Crystal	Space group	System	measured	Functional	Result
NdHI2	P63/mmc	on the lattice of LaHI2	-	rVV10+SOC	magnetic moment 0.75 Bohr magnetons per atom
CaIn2S4	Cccm	-	CaIn2S4 (Fd-3m): band gap 1.98 eV	PBEsol	theoretical VBM–CBM gap 2.02 eV
orthorhombic TiAl5	Amm2	-	-	LDA	density of electronic states g(E) within roughly 0.2 eV on either side of the Fermi level 0.577 states/eV per atom
MgSnSe3	R-3	-	-	r²SCAN	electron band mass 0.09 m₀